Simulation summary

ordered Ta₀.₅Nb₀.₅Si (space group R3̄m, rhombohedral) was studied in DFT-PBEsol, where its volume per atom equals 16.6 Å³ per atom.